Calculated properties

Formula, Space group, Method, Result
BaPt2Cu4, I4/mmm, MACE-MPA-0 (machine-learned potential), shear modulus (Hill average) 33.44 GPa; Young's modulus (Hill average) 90.46 GPa; elastic constant C11 144.2 GPa; elastic constant C12 89.39 GPa; elastic constant C13 63.77 GPa; elastic constant C33 201.1 GPa
Mn2Hg2STe3, R3m, MACE-MPA-0 (machine-learned potential), shear modulus (Hill average) 11.54 GPa; Young's modulus (Hill average) 31.54 GPa; elastic constant C11 60.95 GPa; elastic constant C12 33.95 GPa; elastic constant C13 26.73 GPa; elastic constant C33 58.43 GPa
Be4Zn4S7Se, P3m1, PET-OMat-S (machine-learned potential), shear modulus (Hill average) 42.50 GPa; Young's modulus (Hill average) 107.3 GPa; elastic constant C11 129.6 GPa; elastic constant C12 48.42 GPa; elastic constant C13 38.06 GPa; elastic constant C33 169.5 GPa
BaAg2SiSe4, I222, PET-OMat-S (machine-learned potential), shear modulus (Hill average) 12.39 GPa; Young's modulus (Hill average) 32.85 GPa; highest zone-centre vibration of the computed cell 391.6 cm⁻¹; Poisson's ratio (Hill average) 0.325; longitudinal speed of sound in a polycrystal 3.005 km/s; transverse speed of sound in a polycrystal 1.529 km/s
CePdSb, P63/mmc, PET-OMat-S (machine-learned potential), shear modulus (Hill average) 30.40 GPa; Young's modulus (Hill average) 79.92 GPa; elastic constant C11 141.4 GPa; elastic constant C12 81.76 GPa; elastic constant C13 44.76 GPa; elastic constant C33 75.17 GPa
CaLa2ZrO6, R3, SevenNet-l3i5 (machine-learned potential), shear modulus (Hill average) 49.95 GPa; Young's modulus (Hill average) 128.8 GPa; elastic constant C11 211.1 GPa; elastic constant C12 104.0 GPa; elastic constant C13 58.86 GPa; elastic constant C33 115.0 GPa
InAl3P3Sb, P3m1, rVV10, shear modulus (Hill average) 35.30 GPa; Young's modulus (Hill average) 89.50 GPa; elastic constant C11 115.2 GPa; elastic constant C12 42.37 GPa; elastic constant C13 31.21 GPa
Mg2CdSc6Hg3, Cmmm, PET-OMat-S (machine-learned potential), shear modulus (Hill average) 32.58 GPa; Young's modulus (Hill average) 83.52 GPa; Poisson's ratio (Hill average) 0.282; longitudinal speed of sound in a polycrystal 4.084 km/s; transverse speed of sound in a polycrystal 2.251 km/s; elastic Debye temperature 265.6 K
B2Cl3I3, Pm, PET-OMat-S+D3(BJ) (machine-learned potential), shear modulus (Hill average) 2.28 GPa; Young's modulus (Hill average) 6.02 GPa; Poisson's ratio (Hill average) 0.322
LaCu3Al2, P6/mmm, PET-OMat-S (machine-learned potential), shear modulus (Hill average) 42.29 GPa; Young's modulus (Hill average) 109.4 GPa; elastic constant C11 126.7 GPa; elastic constant C12 63.26 GPa; elastic constant C13 65.16 GPa; elastic constant C33 159.6 GPa
Hg3ZnSeTe3, Cm, DFT-PBEsol, shear modulus (Hill average) 15.54 GPa; Young's modulus (Hill average) 41.83 GPa; Poisson's ratio (Hill average) 0.346; longitudinal speed of sound in a polycrystal 2.966 km/s; transverse speed of sound in a polycrystal 1.440 km/s; elastic Debye temperature 152.9 K
Zn2Pb2AsP2Sb, C2, PET-MAD-S 1.6 (machine-learned potential), shear modulus (Hill average) 25.09 GPa; Young's modulus (Hill average) 65.30 GPa; Poisson's ratio (Hill average) 0.301; longitudinal speed of sound in a polycrystal 3.749 km/s; transverse speed of sound in a polycrystal 1.999 km/s; elastic Debye temperature 222.8 K